First-principles data

crystal, space group, case, theory, remark, substitution energy [eV]
Cu2C3S3, P-1, "Ga substituting for C (site 1 of 3), 1 in 12", r2SCAN meta-GGA, -, 1.28
ordered Cd₀.₁₂₅Hg₀.₅Zn₀.₃₇₅S, "P3m1, no. 156", "point defect Mg_Zn (site 3 of 3), substituted fraction x = 1/9", r2SCAN meta-GGA, -, -1.51
SnSi₃CGe₃, "Amm2, no. 38", "point defect Bi_Si (4-fold site), substituted fraction x = 1/12", HSE06 hybrid DFT, doubtful: it includes the strain energy of another functional's geometry, -0.36
Te₂Se, "R3m, no. 160", "point defect P_Se, substituted fraction x = 1/16", r2SCAN+rVV10, doubtful: it includes the strain energy of another functional's geometry, 1.36
NbCu₃S₂Te₂, "Cmm2, no. 35", "point defect Bi_Te, substituted fraction x = 1/8", DFT-LDA, doubtful: it includes the strain energy of another functional's geometry, 1.71
delafossite CoPdO₂, "R-3m, no. 166", "point defect Hf_Co, substituted fraction x = 1/7", DFT (PBEsol), -, -4.76
Bi₂CaRa₂, "Cc, no. 9", "point defect Sr_Ra (5-fold site), substituted fraction x = 1/12", PET-MAD-S 1.6 (machine-learned potential), -, -0.09
Ag₃HfS₄, "P-43m, no. 215", "point defect Zr_Hf, substituted fraction x = 1/4", DFT (PBEsol), -, 0.01